shorted capacitor of tetragonal (P42/nmc) HfO2 (100) between O-ended IrO2(100) electrodes, 8 cation planes thick, clamped to the polar phase's lattice, pseudocubic indices, fourfold axis in the plane along the polar phase's long axis, rutile IrO2 strained to fit the film, abrupt single-domain model, at the wider of its two interfaces
functional: r²SCAN+rVV10
remark: not checked against measurements; the electrode is strained by up to 5.1%; the film didn't stay uniform, so its phase and any polarization are only the starting ones; an electrode reconstructed; the film reconstructed here
areal density of contacts from the film's Hf to the electrode's Ir: 15.3 per nm²
shortest length of contacts from the film's Hf to the electrode's Ir: 2.79 Å
mean length of contacts from the film's Hf to the electrode's Ir: 3.39 Å